Simulation summary

Ag4MnNiGe2S8 (No. 38) | PET-OMat-S (machine-learned potential) | atomic volume 21.6 A^3/atom
C4H12Br4FeAs (No. 216), 1 GPa | HSEsol | harmonic average of the effective mass of holes over crystal directions 0.972 m0 | largest local magnetic moment (spin contribution) 3.975 μB
Ge2Bi2S2Te3 (R3m), -1.6% biaxial strain in the (0001) plane | DFT-LDA | calculated electronic band gap 0.37 eV
La3RuSn (No. 221) | HSE | atomic volume 32.0 A^3/atom